First-principles data

Electrons in Ge3Te2Se (P3m1) was studied in HSE06 + SOC, where its largest ratio of power factor to scattering time at 600 K equals 130 ×10¹⁰ W/(m K² s) and its largest ratio of power factor to scattering time at 900 K equals 230 ×10¹⁰ W/(m K² s).
Within r2SCAN + SOC, holes in Sb8Te9 (R-3m) (remark: The undoped crystal's own electrons and holes change the coefficient by 10 μV/K or more up to 10¹⁹ per cm³ at 300 K, up to 10²⁰ at 600 K and up to 10²⁰ at 900 K, and the second set's often at heavier doping and lower temperature too. Those values, of which some even have their sign reversed, hang on the overlap, and on giving electrons and holes the same relaxation time. r2SCAN can close a real gap. HSE06 gives these bands no gap) is found to have a largest ratio of power factor to scattering time at 300 K of 4.6 ×10¹⁰ W/(m K² s).